DFT results

formula	space group	method	calculated VBM–CBM gap [eV]
Pt2BaP3	P2_1/c, No. 14	DFT-HSE06	0.47
GaMgAgTe3	I-42d, No. 122	DFT-HSE06	1.72
ZnBeTe2	P-4m2	DD-RSH-CAM with spin-orbit coupling	2.57
AuSbO3	C2/m, No. 12	DFT-r2SCAN	0.00